DFT results

formula	space group	system	theory	ionization potential [eV]
2H-cadmium diiodide	P-3m1	(0001) face	r2SCAN+rVV10	6.6